{"formula": "Tl2Y2TiS6", "sg": "C2/m", "xc": "r2SCAN+rVV10", "mean atoms-in-molecules (AIM) basin volume for Tl [Å³]": 30.1, "mean atoms-in-molecules (AIM) basin volume for Y [Å³]": 14.2, "mean atoms-in-molecules (AIM) basin volume for Ti [Å³]": 9.2, "mean atoms-in-molecules (AIM) basin volume for S [Å³]": 29.6}
{"formula": "Ba5Si3F", "sg": "I4/mcm", "xc": "r2SCAN", "perceptual lightness L*": 72, "CIE 1976 a* coordinate": 0.00, "CIE b*": 8, "C* (CIELAB color)": 8}
{"formula": "AuCs5P2", "sg": "P63/mmc", "xc": "r2SCAN+rVV10", "minimum gold–phosphorus bond distance d_min [angstrom]": 2.40, "minimum cesium–phosphorus bond distance d_min [angstrom]": 3.45, "minimum cesium–gold bond distance d_min [angstrom]": 3.52}
{"formula": "TaZnSr2O6", "sg": "C2/m", "xc": "r2SCAN", "mass density [g/cm3]": 6.82}
{"formula": "Mo2CrGe", "sg": "P42/mmc", "xc": "r2SCAN", "plasma frequency [eV]": 4.33, "Fermi velocity vF (rms) [×10⁵ m/s]": 4.47, "ρ0 × λ [×10⁻¹⁶ Ω m²]": 12.0, "plasma frequency along the direction where it is lowest [eV]": 4.31, "largest principal plasma frequency [eV]": 4.37, "product of bulk resistivity and mean free path (ρ0λ) along the optimal axis [×10⁻¹⁶ Ω m²]": 11.7}
{"formula": "Ga2Pt3Rh", "sg": "Pmc21", "xc": "r2SCAN", "partial DOS of Rh 4d states at EF per eV and Rh atom": 0.92, "partial DOS of Pt 5d states at EF per eV and Pt atom": 0.34, "partial DOS of Ga 4s states at EF per eV and Ga atom": 0.050, "partial DOS of Ga 4p states at EF per eV and Ga atom": 0.15}
{"formula": "LiBiCu2O4", "sg": "P4/nmm", "xc": "r2SCAN+U", "Cu spin moment magnitude (with SOC) [μ_B]": 0.63}
{"formula": "CrMn3MgO8", "sg": "C2/m", "xc": "HSE06", "calculated band-gap energy [eV]": 1.8}
{"formula": "HgLi2K3F9", "sg": "P-3m1", "xc": "r2SCAN shifted to the HSE06 gap", "refractive index at 589 nm (E ⊥ c)": 1.82, "refractive index nc at 589 nm": 1.26}
{"formula": "Ni6Ca2P3", "sg": "P-62m", "xc": "r2SCAN", "intensity reflection coefficient at 450 nm [%]": 60, "intensity reflection coefficient at 550 nm [%]": 56, "intensity reflection coefficient at 633 nm [%]": 58, "intensity reflection coefficient at 650 nm [%]": 59}
{"formula": "SnIn4MgS8", "sg": "R3m", "xc": "r2SCAN", "ratio of absorption cross-section to particle volume for a small sphere suspended in water at wavelengths of 400 to 700 nm [μm²/μm³]": 3.2, "ratio of absorption cross-section to particle volume for a small sphere suspended in water at wavelengths of 700 to 1350 nm [μm²/μm³]": 1.7}
{"formula": "Rb4ThPu3Se8", "sg": "R-3m", "xc": "r2SCAN+rVV10", "DOS at EF with SOC [per eV per atom]": 0.61}